Simulation summary

compound  case  functional  remark  surface stress component parallel to the 5.09 Å lattice vector (positive = tensile) [N/m]  surface stress perpendicular to the 5.09 Å cell edge (tensile positive) [N/m]  absolute off-diagonal component of the surface stress tensor, with one axis along the 5.09 Å cell edge [N/m]
freestanding HfO2 membrane with (001) faces and 5 cation layers, derived from the monoclinic P21/c polymorph  bare  r2SCAN+rVV10  not checked against measurements  3.06  4.28  0.02